| formula | symmetry | case | functional | result |
|---|---|---|---|---|
| InSn3 | P-4m2 | - | r2SCAN meta-GGA | net moment 0.00 μB per atom |
| Cs2RbGaOS2 | P21/c | (011) surface | r2SCAN meta-GGA | ionization potential 3.12 eV |
| ordered Hf0.5Ti0.5O2 | I-4m2 | - | r2SCAN, harmonic | lowest optical phonon at Γ (negative if imaginary) by r2SCAN -131 cm⁻¹; highest phonon at Γ without the LO shift by r2SCAN 684 cm⁻¹; lowest phonon among the waves that double the cell (negative if imaginary) by r2SCAN -126 cm⁻¹; most imaginary phonon (negative, or 0 if there is none) by r2SCAN -131 cm⁻¹; top of the phonon spectrum by r2SCAN 858 cm⁻¹ |
| AlO6V2 | P4_2/mnm | - | r2SCAN meta-GGA | volume 9.4 Å³ per atom |